Simulation summary

r2SCAN+rVV10 gives LaPtSb (P6_3mc, no. 186) a states at Fermi level with spin-orbit coupling of 0.20 per eV per atom.